First-principles data

According to DFT (r2SCAN), orthorhombic W22N23 (Cmmm) has an incompressibility of 360 GPa. At the DFT (r2SCAN) level, orthorhombic strontium lanthanum aluminate (Cmcm) shows a r2SCAN-calculated ε_inf of 4.03. Experiment gives SrLaAlO4 (tetragonal, I4/mmm) an electronic permittivity of 4.2 (along a, infrared reflectance). According to DFT (r2SCAN), triclinic GaO2H2F (P-1) has a conduction-band density of states effective mass of 0.42 m_0, a valence-band DOS effective mass of 12.66 m_0, a smallest vertical gap to the next band up among states near the conduction band edge of 4.22 eV, a minimum directional electron effective mass of 0.41 m_0, an electron effective mass in the heaviest direction of 0.44 m_0 and a magnitude of the exchange splitting of the conduction band edge of 0.00 eV. According to r2SCAN+rVV10, Na2Sr3NdCuZn4Si5 (R3m) has a formation energy from the elements of -0.43 eV atom⁻¹. At the DFT (r2SCAN) level, kappa-phase NiMo4Hf9 shows a shear modulus μ of 54 GPa and an E of 144 GPa. At the r2SCAN+rVV10 level, the (100) tetragonal Al9InMg5Te20 surface (I-4) shows a surface formation energy of 0.55 J/m^2. According to band alignment (HSE06, as a correction to r2SCAN+rVV10), the (100) monoclinic Nb4Tl2O11 surface (C2/c) has a HSE06 driving force for photocatalytic H₂ evolution at pH 7 of 1.86 eV, a HSE06 driving force for water oxidation at pH 7 of 0.05 eV and a HSE06 limiting driving force for water splitting at pH 7 on the most stable surface of 0.05 eV. According to DFT (r2SCAN), NaCa3GeSe3 (P-42m) has an incompressibility of 40 GPa.